Computed values

gas-phase reaction Hf(CH3)2Cp2 + Si(OH)(NH2)3 → Hf(OSi(NH2)3)(CH3)2Cp + CpH, second reactant: a molecular model of a silanol on nitride; surface modeled: silicon nitride by ωB97X-D3(BJ) => Δ‡S at 298 K and 1 bar (singlet PES, referenced to separated reactants) -195.3 J/(mol K), ΔZPE‡ (singlet, relative to separated reactants) -11.7 kJ mol⁻¹
oxidative addition reaction RhCl(CO)2 + NH3 → RhH(NH2)Cl(CO)2 in the gas phase by ωB97X-D3(BJ) => Δ‡S at 298 K and 1 bar (singlet PES, referenced to separated reactants) -155.1 J/(mol K), ΔZPE‡ (singlet, relative to separated reactants) -1.9 kJ mol⁻¹
gas-phase ligand exchange Ru(C2H5)Cp(CO)2 + BH3 → RuHCp(CO)2 + BH2CH2CH3 by ωB97X-D3(BJ) => Δ‡S at 298 K and 1 bar (singlet PES, referenced to separated reactants) -150.7 J/(mol K), ΔZPE‡ (singlet, relative to separated reactants) 7.6 kJ mol⁻¹
gas-phase oxidative addition CoCp(CO) + CH4 → CoH(CH3)Cp(CO) by ωB97X-D3(BJ) => Δ‡S at 298 K and 1 bar (singlet PES, referenced to separated reactants) -155.4 J/(mol K), ΔZPE‡ (singlet, relative to separated reactants) 3.1 kJ mol⁻¹
the gas-phase reaction WF6 + SiH3OSiOSiH3 → W(SiF(OSiH3)2)F5, second reactant: a molecular model of a twofold Si, which is a silylene; surface modeled: silica by ωB97X-D3(BJ) => Δ‡S at 298 K and 1 bar (singlet PES, referenced to separated reactants) -177.6 J/(mol K), ΔZPE‡ (singlet, relative to separated reactants) 5.6 kJ mol⁻¹
gas-phase protolysis Si(CH3)3(N(CH3)2) + HCOOH → Si(CH3)2(N(CH3)2)(OCHO) + CH4 by ωB97X-D3(BJ) => Δ‡S at 298 K and 1 bar (singlet PES, referenced to separated reactants) -195.7 J/(mol K), ΔZPE‡ (singlet, relative to separated reactants) -1.5 kJ mol⁻¹
protolytic ligand substitution of Al(CH3)3(g) with (CH3)3CNH2(g) that produces Al((CH3)3CNH)(CH3)2(g) and releases CH4(g) by ωB97X-D3(BJ) => Δ‡S at 298 K and 1 bar (singlet PES, referenced to separated reactants) -180.8 J/(mol K), ΔZPE‡ (singlet, relative to separated reactants) -3.3 kJ mol⁻¹
gas-phase ligand exchange Cu(Me-amd) + Si2H6 → CuH + CH3NC(CH3)N(CH3)SiH2SiH3, Me-amd: N,N'-dimethylacetamidinate by ωB97X-D3(BJ) => Δ‡S at 298 K and 1 bar (singlet PES, referenced to separated reactants) -203.1 J/(mol K), ΔZPE‡ (singlet, relative to separated reactants) 12.2 kJ mol⁻¹